- monoclinic HfO$_{2}$ (space group No. 14), H–Ti defect pair (H$_{i}$–Ti$_{Hf}$), charge 0, spin 1/2, about C1 symmetry, nucleus: O with 1 H at 0.99 Å, 1 Ti at 2.15 Å and 2 Hf at 2.18 to 2.25 Å, 2.15 Å from the atom with the most spin: hybrid DFT (HSE06) smallest-magnitude principal value of the ¹⁷O hyperfine tensor 1.49 MHz, ¹⁷O HFC principal value A$_{ii}$ (second largest in magnitude) 3.82 MHz, oxygen-17 hyperfine interaction tensor eigenvalue farthest from zero 4.42 MHz, core-polarization contribution to the ¹⁷O isotropic hyperfine coupling constant -0.50 MHz
- α-quartz SiO$_{2}$, Cu in an interstitial position (Cu$_{i}$), charge 0, spin 1/2, about C2 symmetry, nucleus: O with 2 Si at 1.60 to 1.64 Å, 3.56 Å from the atom with the most spin, mean of 2 alike: hybrid DFT (HSE06) (remark: this charge is never the stable one) smallest-magnitude principal value of the ¹⁷O hyperfine tensor -8.45 MHz, ¹⁷O HFC principal value A$_{ii}$ (second largest in magnitude) -8.56 MHz, oxygen-17 hyperfine interaction tensor eigenvalue farthest from zero -13.4 MHz, core-polarization contribution to the ¹⁷O isotropic hyperfine coupling constant 0.90 MHz
- alpha-Al$_{2}$O$_{3}$ (space group No. 167), vacancy–Mg defect pair (V$_{Al}$–Mg$_{Al}$), charge -1, spin 1/2, about C1 symmetry, nucleus: O with 3 Al at 1.82 to 1.94 Å and 1 Mg at 1.94 Å, 2.69 Å from the atom with the most spin: hybrid DFT (HSE06) (remark: the ground state is unsure) smallest-magnitude principal value of the ¹⁷O hyperfine tensor 0.16 MHz, ¹⁷O HFC principal value A$_{ii}$ (second largest in magnitude) 0.21 MHz, oxygen-17 hyperfine interaction tensor eigenvalue farthest from zero -9.47 MHz, core-polarization contribution to the ¹⁷O isotropic hyperfine coupling constant 2.34 MHz
- monoclinic ZrO2 (space group P21/c), interstitial O, charge +1, spin 1/2, about C1 symmetry, nucleus: O with 3 Zr at 2.06 to 2.15 Å and 1 O at 2.32 Å, 2.32 Å from the atom with the most spin: hybrid DFT (HSE06) (remark: this charge is never the stable one) smallest-magnitude principal value of the ¹⁷O hyperfine tensor -5.15 MHz, ¹⁷O HFC principal value A$_{ii}$ (second largest in magnitude) -5.57 MHz, oxygen-17 hyperfine interaction tensor eigenvalue farthest from zero -56.3 MHz, core-polarization contribution to the ¹⁷O isotropic hyperfine coupling constant 14.4 MHz